Crystal  Case  Functional  Remark  Result
Sc-doped rocksalt GaN with 20.8% of the cation sites substituted  zero pressure, one Ga38Sc10N48 SQS  r2SCAN+rVV10  -  lattice constant a 4.276 Å
wurtzite AlN containing 16.7 at.% indium relative to total cations  (0001) film, +3% epitaxial strain, one Al40In8N48 SQS supercell  PBEsol  not checked against measurements  lattice constant a 3.274 Å; unit-cell dimension along the c axis 5.012 Å